DFT results

compound & symmetry & theory & result \\
\hline
ThSn2O4 & I4/mmm, No. 139 & r2SCAN+rVV10 & density ρ 7.79 g/cm3; energy above the convex hull of competing phases 47 meV per atom; cohesive energy of the solid 6.14 eV/atom \\
pyrite-type MgSe2 & - & DFT (r2SCAN) & density ρ 4.48 g/cm3; energy above the convex hull of competing phases -11 meV per atom; cohesive energy of the solid 3.25 eV/atom \\
Ca2Ir2Al & Immm, No. 71 & DFT (r2SCAN) & density ρ 8.00 g/cm3; energy above the convex hull of competing phases -43 meV per atom; cohesive energy of the solid 5.08 eV/atom; N(EF) 0.33 per eV per atom \\
BeCo2Al6O12 & R-3m, No. 166 & r2SCAN+U & density ρ 4.19 g/cm3; energy above the convex hull of competing phases 28 meV per atom \\